Computed values

amorphous InGaZnO4 generated with a cooling rate of 3 K/ps, Zn atom (bonded to 4 O; 3.17 Å from the defect) at an O vacancy holding one H (charge +1; as H on metal; the missing O was bonded to 1 In, 1 Ga and 2 Zn; nearest metals Zn at 1.7 Å, Zn at 1.8 Å, Ga at 2.1 Å, In at 3.0 Å and Zn at 3.2 Å) by HSE06 on r2SCAN geometries (remark: such values missed their lab check; a learned potential made the glass; includes a lasting rearrangement of the glass) -> QCC C_Q for Zn-67 20.1 MHz